DFT results

* Co3Al (P-3m1): PBE cell parameter a 2.593 Å, c-axis length 7.939 Å, ρ_calc 7.322 g/cm³, average nearest-neighbor distance ⟨d_NN⟩ 2.474 Å, minimum distance from Al to its nearest neighbors 2.510 Å, longest Al–neighbour distance in the first coordination sphere 2.593 Å
* MoN (molybdenum nitride) (#194): PBE cell parameter a 2.855 Å, c-axis length 11.39 Å, ρ_calc 9.080 g/cm³, average nearest-neighbor distance ⟨d_NN⟩ 2.163 Å, minimum distance from Mo to its nearest neighbors 2.147 Å, longest Mo–neighbour distance in the first coordination sphere 2.210 Å [lab value: MoN (phase not stated): density = 9180 kg/m³, or 9.18 g/cm³]
* BaPd2PSb (#99), -2% biaxial strain in the (001) plane: PBE cell parameter a 4.320 Å, c-axis length 6.292 Å, ρ_calc 7.113 g/cm³, average nearest-neighbor distance ⟨d_NN⟩ 2.694 Å, minimum distance from Sb to its nearest neighbors 2.742 Å, longest Sb–neighbour distance in the first coordination sphere 2.783 Å
* CdCl2-type CdBr2 (R-3m): PBE+D3(BJ) cell parameter a 3.994 Å, c-axis length 18.89 Å, ρ_calc 5.197 g/cm³, average nearest-neighbor distance ⟨d_NN⟩ 2.793 Å [lab value: a = 3.985 Å (CdCl2 type), density = 5192 kg/m³, or 5.192 g/cm³ (298 K)]
* SiGe (#15), at 1.5 GPa: r2SCAN cell parameter a 7.801 Å, lattice parameter b 7.800 Å, c-axis length 6.752 Å, ρ_calc 3.987 g/cm³, average nearest-neighbor distance ⟨d_NN⟩ 2.365 Å, minimum distance from Si to its nearest neighbors 2.342 Å
* Sr3CuFe2O6 (strontium copper iron oxide) (#123), -0.8% biaxial strain in the (001) plane: PBEsol cell parameter a 3.824 Å, c-axis length 10.44 Å, ρ_calc 5.811 g/cm³, average nearest-neighbor distance ⟨d_NN⟩ 2.072 Å, minimum distance from O to its nearest neighbors 1.912 Å, longest O–neighbour distance in the first coordination sphere 1.913 Å
* In2SbI (#186), +1% biaxial strain in the (0001) plane: PBE+D3(BJ) cell parameter a 4.639 Å, c-axis length 17.44 Å, ρ_calc 4.888 g/cm³, average nearest-neighbor distance ⟨d_NN⟩ 2.941 Å, minimum distance from I to its nearest neighbors 3.152 Å, longest I–neighbour distance in the first coordination sphere 3.152 Å
* Hf2Au intermetallic (#139), +1.5% biaxial strain in the (001) plane: PBE cell parameter a 3.295 Å, c-axis length 11.47 Å, ρ_calc 14.77 g/cm³, average nearest-neighbor distance ⟨d_NN⟩ 2.981 Å, minimum distance from Au to its nearest neighbors 2.981 Å, longest Au–neighbour distance in the first coordination sphere 3.295 Å [lab value: unstrained Hf2Au (C11b, I4/mmm): a = 3.231, c = 11.606 Å]
* Al3InAs4 (aluminum indium arsenide) (#215): r2SCAN cell parameter a 5.779 Å, ρ_calc 4.263 g/cm³, average nearest-neighbor distance ⟨d_NN⟩ 2.486 Å
* PbZrO3 (lead zirconium oxide) (#99): PBEsol cell parameter a 4.114 Å, c-axis length 4.251 Å, ρ_calc 7.997 g/cm³, average nearest-neighbor distance ⟨d_NN⟩ 2.132 Å, minimum distance from Zr to its nearest neighbors 1.972 Å, longest Zr–neighbour distance in the first coordination sphere 2.279 Å [lab value: PbZrO3 (Pbam): density = 8.3 g/cm³]
* NaYAsBr (#123), -2% biaxial strain in the (001) plane: PBEsol cell parameter a 3.963 Å, c-axis length 6.015 Å, ρ_calc 4.688 g/cm³, average nearest-neighbor distance ⟨d_NN⟩ 2.802 Å, minimum distance from Na to its nearest neighbors 2.802 Å, longest Na–neighbour distance in the first coordination sphere 3.008 Å
* ZnCd5Te6 (P31m), -2% biaxial strain in the (0001) plane: r2SCAN cell parameter a 7.766 Å, c-axis length 7.625 Å, ρ_calc 5.807 g/cm³, average nearest-neighbor distance ⟨d_NN⟩ 2.738 Å, minimum distance from Te to its nearest neighbors 2.635 Å, longest Te–neighbour distance in the first coordination sphere 2.829 Å